Calculated properties

PBE predicts that rubidium chlorate (RbClO3) (P213) has a density of 2.51 g/cm³, an energy above competing phases of 75 meV/atom and a cohesive energy of 3.03 eV/atom. In experiments on RbClO3 (R3m), the density is 3.19 g/cm³ (298 K).
r2SCAN+rVV10 gives CaSiS3 (P212121) a density of 2.51 g/cm³, an energy above competing phases of 58 meV/atom and a cohesive energy of 4.66 eV/atom.
r2SCAN gives K3CoAs2 (Ibam) (no spin) a density of 3.05 g/cm³, a cohesive energy of 2.43 eV/atom and a states at Fermi level of 0.746 per eV per atom.
r2SCAN+U gives LaCrO4 (P21/c) a density of 5.14 g/cm³ and an energy above competing phases of -1 meV/atom.
r2SCAN predicts that Mn3Ag3SbAs2 (P-62m) has a density of 7.42 g/cm³, a cohesive energy of 3.02 eV/atom and a states at Fermi level of 0.208 per eV per atom.
r2SCAN predicts that B2 MgY has a density of 3.39 g/cm³, an energy above competing phases of -25 meV/atom, a cohesive energy of 3.03 eV/atom and a states at Fermi level of 1.20 per eV per atom.
r2SCAN predicts that SnFeNa2S4 (I-4) has a density of 2.91 g/cm³, an energy above competing phases of 34 meV/atom and a cohesive energy of 3.61 eV/atom.
r2SCAN+U+rVV10 predicts that MnCs2I4 (Pnma) has a density of 4.21 g/cm³ and an energy above competing phases of 9 meV/atom.
r2SCAN gives Li2CdGe (P63/mmc) a density of 4.47 g/cm³, an energy above competing phases of -25 meV/atom, a cohesive energy of 2.36 eV/atom and a states at Fermi level of 0.07 per eV per atom.
PBEsol gives lutetium cobaltite perovskite (Pnma) a density of 9.57 g/cm³.
vdW-DF-cx predicts that TaCuLi2Se4 (I222) has a density of 5.22 g/cm³ and an energy above competing phases of 71 meV/atom.
PBE gives GdCsS2 (P63/mmc) a density of 4.89 g/cm³, an energy above competing phases of -155 meV/atom and a cohesive energy of 4.48 eV/atom.
r2SCAN gives Sc3CoNi2Sb3 (Imm2) a density of 6.68 g/cm³, a cohesive energy of 4.62 eV/atom and a states at Fermi level of 0.55 per eV per atom.
r2SCAN gives Cr2CuLiO6 (R3) a density of 4.84 g/cm³, an energy above competing phases of 92 meV/atom, a cohesive energy of 4.74 eV/atom and a states at Fermi level of 0.39 per eV per atom.
PBE gives Ta3W2Al3 (P63/mcm) a density of 12.42 g/cm³, a cohesive energy of 6.55 eV/atom and a states at Fermi level of 0.77 per eV per atom.
r2SCAN predicts that V2Ti3Si3 (P63/mcm) has a density of 4.81 g/cm³.
r2SCAN gives ScGd4N5 (R-3m) a density of 8.48 g/cm³, an energy above competing phases of 51 meV/atom, a cohesive energy of 6.21 eV/atom and a states at Fermi level of 0.03 per eV per atom.
r2SCAN+U gives VZnCl4 (Pmc21) a density of 2.95 g/cm³ and an energy above competing phases of 81 meV/atom.
PBE predicts that monoclinic sodium hexafluoroscandate has a density of 2.75 g/cm³, an energy above competing phases of -43 meV/atom and a cohesive energy of 4.69 eV/atom. In experiments on it, the density is 2.87 g/cm³ (β, X-ray density, X-ray diffraction).
r2SCAN gives CrInFeS4 (Imma) a density of 4.26 g/cm³, an energy above competing phases of 28 meV/atom and a cohesive energy of 3.98 eV/atom.
r2SCAN gives LiAlVO3 (C2) a density of 4.31 g/cm³, an energy above competing phases of 49 meV/atom and a cohesive energy of 5.75 eV/atom.
r2SCAN predicts that PdLaAs (P63/mmc) has a density of 7.90 g/cm³, a cohesive energy of 5.03 eV/atom and a states at Fermi level of 0.114 per eV per atom.
r2SCAN gives magnesium sulfide (MgS) (Pm-3n) a density of 1.68 g/cm³ and an energy above competing phases of 123 meV/atom. In experiments on MgS (cubic, Fm-3m), the density is 2.68 g/cm³ (298 K).
PBE gives AlLi2BS4 (Pc) a density of 2.11 g/cm³ and a cohesive energy of 4.17 eV/atom.
PBE predicts that aluminum phosphate (AlPO4) (Cc) has a density of 2.08 g/cm³, an energy above competing phases of -97 meV/atom and a cohesive energy of 5.86 eV/atom. In experiments on AlPO4 (phase not stated), the density is 2.57 g/cm³ (single crystal).
r2SCAN+rVV10 predicts that cadmium indium selenide (CdIn2Se4) (I-42m) has a density of 5.50 g/cm³, an energy above competing phases of -23 meV/atom and a cohesive energy of 3.20 eV/atom. When CdIn2Se4 (tetragonal pseudocubic, P-42m) is measured, the density is 5.54 g/cm³.
r2SCAN gives PbTiGeO5 (Fmmm) a density of 5.61 g/cm³, an energy above competing phases of 71 meV/atom and a cohesive energy of 5.41 eV/atom.
r2SCAN gives Na4Rb2Te3 (I4/mmm) a density of 3.33 g/cm³, an energy above competing phases of 2 meV/atom and a cohesive energy of 2.58 eV/atom.
r2SCAN gives ZnHfF6 (R-3) a density of 5.12 g/cm³, an energy above competing phases of 10 meV/atom and a cohesive energy of 5.15 eV/atom.
r2SCAN predicts that Zr3Mg2F15 (P2/m) has a density of 2.92 g/cm³, an energy above competing phases of 113 meV/atom, a cohesive energy of 5.50 eV/atom and a states at Fermi level of 0.12 per eV per atom.
r2SCAN+rVV10 gives Cr2CuTe3Br (Ima2) a density of 6.06 g/cm³, a cohesive energy of 3.41 eV/atom and a states at Fermi level of 0.036 per eV per atom.
r2SCAN gives OsCoZr2 (Fm-3m) a density of 10.44 g/cm³, an energy above competing phases of -20 meV/atom, a cohesive energy of 6.55 eV/atom and a states at Fermi level of 0.38 per eV per atom.